Computed values

the C-for-Si substitution in the near-interface region of the SiO2/4H-SiC(11-20) stack (a-SiO2 side, 2.0 Å from interface 2, local coordination 1 C + 3 O) was studied in HSE06 (remark: one site in one model; one charge is only metastable; not converged with the cell's size; this method missed its lab check), where its transition level above valence band of 4H-SiC (0/-2) equals 3.20 eV, its transition level below conduction band of 4H-SiC (0/-2) equals -0.07 eV, its transition level above valence band of amorphous SiO2 (0/-2) equals 5.35 eV and its transition level below conduction band of amorphous SiO2 (0/-2) equals 2.12 eV.
a •C≡Si3 center with F added close to the interface of Al2O3 with (0001)-oriented 4H-SiC (at a depth of 1.0 Å in 4H-SiC, measured from interface 2 between its C face (000-1) and Al2O3) was studied in r2SCAN (remark: one site in one model; a lower structure may be missing; the passivant doesn't stay bonded at the defect; the defect moves or rebonds away from this site; its depth differs with its charge; the same calculation in HSE06 missed its lab check), where its transition level above valence band of 4H-SiC (0/-1) equals 0.32 eV.